First-principles data

crystal & system & theory & remark & binding energy E$_b$ of the hafnium 4f7/2 level with respect to the vacuum level of the surface without adsorbates (calibrated to one measured line) [eV] \\
\hline
amorphous HfO$_2$ with 6.7 F atoms/nm² & Hf atom (bonded to 4 N, and to F of the surface) of intact adsorbed Hf(NMe2)4, surface concentration Γ = 0.84 nm⁻² & PBEsol ΔSCF on r2SCAN+rVV10 geometries & its lab check passed, but had no case like this; one small patch, and a learned potential made the glass; the surface is metastable, as it has a lower form; its calibration, in a metal, may not carry over; less sure for a transition metal in a compound & 21.31 \\